DFT results

Compound; System; Method; Remark; Result
*HCHO → *CH2 + *O on (CH3)3CN*-precovered Mo(110), 2.9 (CH3)3CN* nm⁻²; 1.75 nm² surface supercell; rev-vdW-DF2; "this method missed its lab check on clean surfaces' barriers; any barrier to entering the layer is left out"; energy of the transition state relative to the gas-phase reactant -1.72 eV
the reaction Ru(Me-amd)2(CO)2* → Ru(Me-amd)(CO)2* + Me-amd* on Ru(10-15) precovered with 5.9 CO per nm²; 1.69 nm² cell, Me-amd: N,N'-dimethylacetamidinate; rev-vdW-DF2; "this method missed its lab check on clean surfaces' barriers; any barrier to entering the layer is left out"; energy of the transition state relative to the gas-phase reactant -4.93 eV
reaction Rh(cod)(Cp)* → Rh(cyclo[CH2CH2CHCHCH2CHCHCH])(Cp)* + H* on Rh(211) precovered with 7.9 O per nm²; 1.78 nm² cell, cod: 1,5-cyclooctadiene; r2SCAN+rVV10//rev-vdW-DF2; "the same calculation in rev-vdW-DF2 missed its lab check on clean surfaces' barriers; the barrier may be too high, as the path starts above the reactants' lowest state; the layer rearranges into a higher form than its reference, and a lower one may exist; the slab's lower magnetic state isn't used"; "energy of the transition state relative to the gas-phase reactant -0.69 eV; energy of the transition state less that on the clean surface, both relative to the gas 2.64 eV"